First-principles data

According to a fit to the RPA's screening (on r2SCAN's bands), ordered Na0.5Li0.5Cl in R-3m, no. 166 has an inverse range of the screening of 1.27 Å⁻¹.

According to DFT-PBE, a (101)-oriented CaIrAl surface in Pnma, no. 62 has a work function of 2.84 eV.

According to DFT (r2SCAN), hexagonal TbPdAl has a formation energy of -0.92 eV/atom.

At the DFT (r2SCAN) level, LiGe2N3 in Cmc2_1, no. 36 shows a density of 4.88 g/cm³ and a cohesive energy of 4.33 eV/atom.